DFT results

HSE06 run on HfBe2 in P6/mmm (remark: not checked against measurements; the lattice has imaginary phonons at 295 K in one or more functionals) finished: ballistic conductance per area (across the (0001) plane) = 0.892 ×10¹⁵ S/m², ballistic conductance per area (across the (10-10) plane) = 0.743 ×10¹⁵ S/m², ballistic conductance per area (across the (11-20) plane) = 0.758 ×10¹⁵ S/m², ballistic conductance per area (across the (10-11) plane) = 0.874 ×10¹⁵ S/m², ballistic conductance per area (mean over all planes) = 0.825 ×10¹⁵ S/m²
PBEsol run on C14 ScOs2 (remark: not checked against measurements) finished: ballistic conductance per area (across the (0001) plane) = 0.987 ×10¹⁵ S/m², ballistic conductance per area (across the (10-10) plane) = 0.501 ×10¹⁵ S/m², ballistic conductance per area (across the (11-20) plane) = 0.509 ×10¹⁵ S/m², ballistic conductance per area (across the (10-11) plane) = 0.704 ×10¹⁵ S/m², ballistic conductance per area (mean over all planes) = 0.729 ×10¹⁵ S/m²
LAK run on Heusler Ni2TiGa, cell and coordinates from the r²SCAN meta-GGA (remark: the lattice has imaginary phonons at 295 K in one or more functionals) finished: ballistic conductance per area (across the (001) plane) = 0.670 ×10¹⁵ S/m², ballistic conductance per area (across the (110) plane) = 0.744 ×10¹⁵ S/m², ballistic conductance per area (across the (111) plane) = 0.788 ×10¹⁵ S/m²
r²SCAN with spin–orbit coupling run on La2RhSi3 in P6/mmm, cell and coordinates from the r²SCAN meta-GGA finished: ballistic conductance per area (across the (0001) plane) = 0.260 ×10¹⁵ S/m², ballistic conductance per area (across the (10-10) plane) = 0.210 ×10¹⁵ S/m², ballistic conductance per area (across the (11-20) plane) = 0.214 ×10¹⁵ S/m², ballistic conductance per area (across the (10-11) plane) = 0.259 ×10¹⁵ S/m²
LAK run on TiNi2Cu in Pmmn, with the a axis shorter than b (remark: not checked against measurements) finished: ballistic conductance per area (across the (111) plane) = 0.625 ×10¹⁵ S/m², ballistic conductance per area (mean over all planes) = 0.631 ×10¹⁵ S/m²
LAK run on Ti5CuSb3 in P6_3/mcm, cell and coordinates from the r²SCAN meta-GGA finished: ballistic conductance per area (across the (0001) plane) = 0.427 ×10¹⁵ S/m², ballistic conductance per area (across the (10-10) plane) = 0.255 ×10¹⁵ S/m², ballistic conductance per area (across the (11-20) plane) = 0.259 ×10¹⁵ S/m², ballistic conductance per area (across the (10-11) plane) = 0.382 ×10¹⁵ S/m²
LAK run on Heusler LiAg2In (remark: not checked against measurements) finished: ballistic conductance per area (across the (001) plane) = 0.802 ×10¹⁵ S/m², ballistic conductance per area (across the (110) plane) = 0.775 ×10¹⁵ S/m², ballistic conductance per area (across the (111) plane) = 0.802 ×10¹⁵ S/m², ballistic conductance per area (mean over all planes) = 0.791 ×10¹⁵ S/m²
LAK run on tungsten digermanide in Pnma, structure optimized with r2SCAN, axes chosen so that c > a > b finished: ballistic conductance per area (across the (001) plane) = 0.0865 ×10¹⁵ S/m², ballistic conductance per area (across the (100) plane) = 0.0797 ×10¹⁵ S/m², ballistic conductance per area (across the (010) plane) = 0.105 ×10¹⁵ S/m², ballistic conductance per area (across the (110) plane) = 0.101 ×10¹⁵ S/m², ballistic conductance per area (across the (101) plane) = 0.0878 ×10¹⁵ S/m², ballistic conductance per area (across the (011) plane) = 0.104 ×10¹⁵ S/m²
HSE06 run on orthorhombic perovskite SrNbO3, after r2SCAN structural relaxation, unit cell with a < c < b finished: ballistic conductance per area (across the (001) plane) = 0.512 ×10¹⁵ S/m², ballistic conductance per area (across the (100) plane) = 0.518 ×10¹⁵ S/m², ballistic conductance per area (across the (010) plane) = 0.444 ×10¹⁵ S/m², ballistic conductance per area (across the (110) plane) = 0.532 ×10¹⁵ S/m², ballistic conductance per area (across the (101) plane) = 0.451 ×10¹⁵ S/m², ballistic conductance per area (across the (011) plane) = 0.528 ×10¹⁵ S/m²
r²SCAN run on ReSi in P213, r2SCAN structure finished: ballistic conductance per area (across the (001) plane) = 0.581 ×10¹⁵ S/m², ballistic conductance per area (across the (110) plane) = 0.556 ×10¹⁵ S/m², ballistic conductance per area (across the (111) plane) = 0.572 ×10¹⁵ S/m²
LAK run on γ-CuBe (remark: not checked against measurements) finished: ballistic conductance per area (across the (001) plane) = 1.14 ×10¹⁵ S/m², ballistic conductance per area (across the (110) plane) = 1.16 ×10¹⁵ S/m², ballistic conductance per area (across the (111) plane) = 1.22 ×10¹⁵ S/m², ballistic conductance per area (mean over all planes) = 1.18 ×10¹⁵ S/m²
r²SCAN with spin–orbit coupling run on L12 Pt3Zn, cell and coordinates from the r²SCAN meta-GGA finished: ballistic conductance per area (across the (001) plane) = 0.994 ×10¹⁵ S/m², ballistic conductance per area (across the (110) plane) = 1.01 ×10¹⁵ S/m², ballistic conductance per area (across the (111) plane) = 1.03 ×10¹⁵ S/m²
r²SCAN run on Lu3Ir in Pnma, DFT-r2SCAN optimised structure, c0 < a0 < b0 finished: ballistic conductance per area (across the (001) plane) = 0.281 ×10¹⁵ S/m², ballistic conductance per area (across the (100) plane) = 0.259 ×10¹⁵ S/m², ballistic conductance per area (across the (010) plane) = 0.277 ×10¹⁵ S/m², ballistic conductance per area (across the (110) plane) = 0.268 ×10¹⁵ S/m², ballistic conductance per area (across the (101) plane) = 0.266 ×10¹⁵ S/m², ballistic conductance per area (across the (011) plane) = 0.282 ×10¹⁵ S/m²
HSE06 run on LaPdSb in P6_3/mmc, cell and coordinates from the r²SCAN meta-GGA (remark: without dispersion, so weakly bound layers or chains may lie too far apart; its Fermi surface is small, so slight doping could change this greatly) finished: ballistic conductance per area (across the (0001) plane) = 0.0287 ×10¹⁵ S/m², ballistic conductance per area (across the (10-10) plane) = 0.0555 ×10¹⁵ S/m², ballistic conductance per area (across the (11-20) plane) = 0.0558 ×10¹⁵ S/m², ballistic conductance per area (across the (10-11) plane) = 0.0516 ×10¹⁵ S/m²
r²SCAN with spin–orbit coupling run on YNiGa in Pnma, structure optimized with r2SCAN, axes chosen so that c > a > b finished: ballistic conductance per area (across the (001) plane) = 0.364 ×10¹⁵ S/m², ballistic conductance per area (across the (100) plane) = 0.467 ×10¹⁵ S/m², ballistic conductance per area (across the (010) plane) = 0.524 ×10¹⁵ S/m², ballistic conductance per area (across the (110) plane) = 0.527 ×10¹⁵ S/m², ballistic conductance per area (across the (101) plane) = 0.437 ×10¹⁵ S/m², ballistic conductance per area (across the (011) plane) = 0.492 ×10¹⁵ S/m²
LAK run on Li7Sn2 in Cmmm, DFT-r2SCAN optimised structure, c0 < a0 < b0 finished: ballistic conductance per area (across the (001) plane) = 0.218 ×10¹⁵ S/m², ballistic conductance per area (across the (100) plane) = 0.147 ×10¹⁵ S/m², ballistic conductance per area (across the (010) plane) = 0.0810 ×10¹⁵ S/m², ballistic conductance per area (across the (110) plane) = 0.131 ×10¹⁵ S/m², ballistic conductance per area (across the (101) plane) = 0.214 ×10¹⁵ S/m², ballistic conductance per area (across the (011) plane) = 0.213 ×10¹⁵ S/m²